DFT results

crystal & symmetry & case & method & lattice constant a [Å] & lattice constant b [Å] & lattice constant c [Å] & density [g/cm³] & mean distance to the nearest neighbour [Å] & shortest distance from C to its first shell of neighbours [Å] \\
\hline
Ti4TaW3C4 & Cm & biaxially strained by +2% in the (001) plane & DFT (r2SCAN) & 10.79 & 6.017 & 5.919 & 10.29 & 2.111 & 2.078 \\